Simulation summary

When Sn_Nb in NbRu3Ta2 in P4/mmm (1 in 4) is calculated with revTPSS, the density of states within about 0.4 eV of the Fermi energy is 0.915 states/eV per atom.
We ran r2SCAN+SOC on the (110) surface plane of RuTi3 in P4/mmm (6.4 Å film) and found that its density of states within about 0.2 eV of the Fermi energy is 1.035 states/eV per atom.
When the (110) surface plane of AlTiZr2 in Fm-3m (9.5 Å film) is calculated with r²SCAN, the surface energy per unit area is 1.73 J/m^2.
We ran GGA-PBEsol on Zn_Cu in As2Cu2K3Rb in Pm (1 in 8) (remark: doubtful) and found that its total magnetic moment per cell is 0.249 Bohr magnetons and its largest atomic spin magnetic moment is 0.015 Bohr magnetons.